Computed values

## wurtzite GaN alloyed with Y at 8.33% of the cation sites, (0001) thin film under -1% biaxial strain, one quasirandom Ga$_{44}$Y$_{4}$N$_{48}$ supercell
GGA-PBEsol results
remark: the same calculation in r2SCAN+rVV10 missed its lab check
ordinary component of the high-frequency dielectric tensor, E ⊥ c: 6.00
electronic dielectric constant along [0001]: 6.24

## wurtzite-structure AlN containing 12.5 at.% beryllium and 12.5 at.% zirconium relative to total cations, cell and ions relaxed to zero stress, single Al$_{36}$Be$_{6}$Zr$_{6}$N$_{48}$ SQS cell
r²SCAN results
remark: the same calculation in r2SCAN+rVV10 missed its lab check
ordinary component of the high-frequency dielectric tensor, E ⊥ c: 4.82
electronic dielectric constant along [0001]: 5.03

## wurtzite-structure AlN containing 4.17 at.% boron and 4.17 at.% lanthanum relative to total cations, cell and ions relaxed to zero stress, single Al$_{44}$B$_{2}$La$_{2}$N$_{48}$ SQS cell
GGA-PBEsol results
remark: the same calculation in r2SCAN+rVV10 missed its lab check
ordinary component of the high-frequency dielectric tensor, E ⊥ c: 4.90
electronic dielectric constant along [0001]: 5.06

## wurtzite-type Al$_{0.75}$Sc$_{0.25}$N containing Hf at 6.25% of cation sites and charge-balancing cation vacancies at 2.08% of cation sites, (0001) thin film under -2% biaxial strain, one quasirandom Al$_{32}$Sc$_{12}$Hf$_{3}$N$_{48}$ supercell
r2SCAN+rVV10 results
remark: this method missed its lab check
ordinary component of the high-frequency dielectric tensor, E ⊥ c: 4.97
electronic dielectric constant along [0001]: 5.24